First-principles data

HgIr$_{4}$Mn$_{2}$Ge (R$\bar{3}$m) (+3% biaxial strain in (0001), no Poisson relaxation) was studied in r2SCAN meta-GGA, where its average DOS within approximately ±0.2 eV of the Fermi level equals 0.500 states/eV per atom, its spin polarisation near the Fermi level equals 61.45 %, its maximum atom-resolved spin moment equals 3.868 Bohr magnetons, its total energy per atom referenced to zero strain equals 38.07 meV per atom and its average in-plane stress (tensile positive) equals 12.69 GPa. Within DFT (PBE), Ni$_{4}$Si$_{2}$P (Pnma) is found to have a heat of formation of -0.4 eV atom⁻¹. strontiofluorite (SrF$_{2}$) (biaxial ε$_{∥}$ = +1%, (110) plane) was studied in r2SCAN meta-GGA, where its lowest optical-branch frequency at the BZ center (negative for an imaginary mode) equals 208.3 cm^-1 and its direction-averaged optical dielectric constant equals 2.152. Measurements on unstrained SrF2 (fluorite, Fm-3m) find an electronic permittivity of 2.07 (80 K). MgCdSSe (Pmm2) (-2% biaxial strain in the (001) plane) was studied in DFT (PBEsol), where its largest Se–ligand distance in the first coordination shell equals 2.607 Å and its strain perpendicular to the (001) plane equals 2.919 %. In$_{3}$ScO$_{6}$ (R3) (biaxial ε$_{∥}$ = +1.5%, (0001) plane) was studied in PET-OMat-S (machine-learned potential), where its volume per atom equals 13 Å³/atom. Ti$_{3}$HfS$_{8}$ (I$\bar{4}$2m) was studied in DFT (PBE), where its volume per atom equals 19 Å³/atom. Within DFT (PBEsol), Nd2CuO4 (neodymium cuprate) (Fmmm, orthorhombic) is found to have a heat of formation of -2.5 eV atom⁻¹. Within MACE-MPA-0 (machine-learned potential), AlLiO$_{2}$ (P6$_{3}$/mmc) is found to have a heat of formation of -2.6 eV atom⁻¹. Experiment gives AlLiO2 (phase not stated) a formation enthalpy of -1188.7 kJ/mol (298 K). Within PET-OMat-S+D3(BJ) (machine-learned potential), PbLi$_{8}$O$_{6}$ (R$\bar{3}$) is found to have a lowest optical-branch frequency at the BZ center (negative for an imaginary mode) of 168.1 cm^-1. Mo$_{3}$W (R$\bar{3}$m) was studied in PET-OMAD-S (machine-learned potential), where its heat of formation equals 0.0 eV atom⁻¹. Al$_{4}$PN$_{3}$ (P$\bar{4}$3m) was studied in DFT (PBEsol), where its heat of formation equals -0.9 eV atom⁻¹. NbMoCN (P4/mmm) was studied in SevenNet-l3i5 (machine-learned potential) (remark: without LO-TO splitting), where its highest phonon wavenumber at q = 0 (without LO–TO splitting) equals 521 cm^-1.